Simulation summary

When C8H14N4O6P2 (space group P-1) is calculated with r2SCAN+rVV10 shifted to the HSE06 gap, the zero-frequency electronic refractive index is 1.72, the electronic contribution to the dielectric constant is 2.95, the 589 nm refractive index is 1.75, the Δn(λ → ∞) is 0.276, the birefringence (λ = 589 nm) is 0.315 and the reciprocal dispersive power is 26. We ran r2SCAN+rVV10 on Sr3Pd2Sb4 (space group C2/m) and found that its N(E_F) including spin-orbit coupling is 0.34 per eV per atom. When inverse spinel Zn2SnO4 (space group Imma) is calculated with r2SCAN, the energy separation ΔE to the next valence band is 0.23 eV. We ran r2SCAN on La2MgSn (space group P4/mmm) and found that its V_zz at the La nucleus is 6.91 ×10²¹ V/m², its η_Q(La) is 0.45, its La quadrupolar coupling constant C_Q (absolute value) is 34.4 MHz, its highest zero-field quadrupole resonance frequency of the La nuclei is 7.22 MHz, its V_zz at the Mg nucleus is -1.01 ×10²¹ V/m² and its η_Q(Mg) is 0.00. When NiPt12O16 (space group P-1) is calculated with HSE06, the magnitude of the largest Ni magnetic moment within atomic spheres is 1.71 μ_B and the magnitude of the largest Pt magnetic moment within atomic spheres is 0.12 μ_B. We ran r2SCAN on NbRuRhAu (space group Pmmm) and found that its modulus of rigidity is 121 GPa, its modulus of elasticity is 313 GPa, its Poisson ratio (ν) is 0.29, its crystal density is 13.5 g cm⁻³, its B is 248 GPa and its A_U is 0.53. When KTbP4O12 (space group P21) is calculated with r2SCAN, the nearest-neighbour P–O distance is 1.48 Å, the nearest-neighbour Tb–O distance is 2.29 Å and the nearest-neighbour K–O distance is 2.75 Å. When SbAs (space group P213) is calculated with r2SCAN+rVV10, the nearest-neighbour Sb–As distance is 2.68 Å.